When Ir3RuSr8 (space group Pm-3m) is calculated with PET-OMat-S (machine-learned potential), the elastic Debye temperature θ_D is 164.7 K.

We ran PBEsol on Cu5AgO2 (space group Cm) and found that its elastic Debye temperature θ_D is 258.5 K.